transition-state theory on rev-vdW-DF2//r2SCAN+rVV10 run on amorphous HfO2 surface with an OH density of 6.7 nm⁻², diethylzinc adsorbed, 1.19 nm² surface unit cell, gas-phase pressure of 10 Pa (remark: not checked against measurements; one patch of a glass that a learned potential made) finished: log10 of the equilibrium fractional coverage by the intact molecule, ignoring reactions (250 °C) = -6.5